rVV10 gives an atomically thin sheet of LaTlI (P-3m1) (number of layers: 2) a valence band maximum below the vacuum level of 4.16 eV.

r²SCAN predicts that an ordered TlCl0.6Br0.4(010) slab (C2/m) (4.4-Å-thick slab) has a valence band maximum below the vacuum level of 5.81 eV.

GGA-PBEsol gives an atomically thin sheet of ZrTiSnS6 a valence band maximum below the vacuum level of 6.38 eV.

GGA-PBEsol gives a RuSeTe(010) slab (P21/c) (12.3-Å-thick slab) a valence band maximum below the vacuum level of 4.79 eV.

r²SCAN predicts that the (110) surface of Pb3Se2Te (P2/m) (11.4 Å film) has a valence band maximum below the vacuum level of 4.81 eV.

LDA gives a BaSiF6(110) slab (Fm-3m) (15.1-Å-thick slab) a valence band maximum below the vacuum level of 7.59 eV.

TM predicts that the (010) surface of In4GaP4Sb (Imm2) (4.2 Å film) has a valence band maximum below the vacuum level of 4.61 eV.

HSE predicts that a CoAsTe(001) slab (P213) (11.8-Å-thick slab) has a valence band maximum below the vacuum level of 5.22 eV.

r2SCAN+rVV10 predicts that the (100) surface of LiMgCl2Br (P21/m) (12.5 Å film) has a valence band maximum below the vacuum level of 7.51 eV.

r²SCAN predicts that a Cd2HgS2Se(010) slab (Imm2) (8.4-Å-thick slab) has a valence band maximum below the vacuum level of 5.84 eV.

WC predicts that an Al2MoO6(001) slab (P42/mnm) (8.6-Å-thick slab) has a valence band maximum below the vacuum level of 5.19 eV.

r2SCAN+SOC gives an atomically thin sheet of SnGeBi4Te8 a valence band maximum below the vacuum level of 4.98 eV.